formula & symmetry & method & result \\
\hline
C9H12Cl2CuN4 & P-1 & r2SCAN+rVV10 & electron density-of-states effective mass 12 m_e; effective density of states in the conduction band at 300 K 1.1e+21 per cm³; energy difference from the first conduction band to the next with the same spin 0.01 eV; spin splitting between the conduction band edges 1.88 eV; hole effective mass m$_p$* 13 m_e; density-of-states mass m$_d$* for holes 6.8 m_e \\
NaAgMgBr4 & Imma & r2SCAN+rVV10 & electron density-of-states effective mass 0.29 m_e; effective density of states in the conduction band at 300 K 3.9e+18 per cm³; ΔE to next CB 1.06 eV; hole effective mass m$_p$* 1.4 m_e; density-of-states mass m$_d$* for holes 1.9 m_e; effective DOS N$_v$ (T = 300 K) 6.7e+19 per cm³ \\
C$_5$H$_{11}$NO$_2$ & No. 62 & HSE06 hybrid DFT & calculated E$_g$ 6.68 eV \\
CrW2O6 & P3 & HSE06 hybrid DFT & calculated smallest direct gap 0.57 eV \\
BaPtAl & No. 62 & r2SCAN meta-GGA & Ba 5d contribution to N(E$_F$) in states per eV per Ba atom 0.57; Pt 5d contribution to N(E$_F$) in states per eV per Pt atom 0.25; Al 3p contribution to N(E$_F$) in states per eV per Al atom 0.72 \\
Y$_4$SiSb$_2$ & No. 122 & r2SCAN+rVV10 & average Bader charge of Y 1.53 e; average Bader charge of Si -2.26 e; average Bader charge of Sb -1.93 e \\
Co$_3$Rh$_2$Ga$_8$ & No. 65 & r2SCAN meta-GGA & width of the hyperbolic region 0.00 eV; average imaginary part of the interband relative permittivity (800–2500 nm) 36 \\
Sr$_2$FeAlO$_6$ & No. 225 & HSE06 hybrid DFT & maximum absolute local magnetic moment on Fe (atomic-sphere integration) 2.66 μB \\
Ba$_3$HfTi$_2$O$_9$ & No. 164 & r2SCAN shifted to the HSE06 gap & long-wavelength refractive index 2.19; ε$_{inf}$ 4.82; n at 589 nm 2.27; zero-frequency electronic birefringence Δn(0) 0.002; birefringence Δn at 589 nm 0.002; Abbe number 22 \\
YCoOs & No. 74 & r2SCAN meta-GGA & calculated band gap with SOC 0.00 eV \\
Li5NbO5 & C2/c & HSE06 hybrid DFT & calculated smallest direct gap 5.62 eV; calculated band gap with SOC 5.54 eV \\
ScIn$_2$NpO$_8$ & No. 65 & r2SCAN meta-GGA & electron effective mass m$_e$* along the b direction 26 m_e \\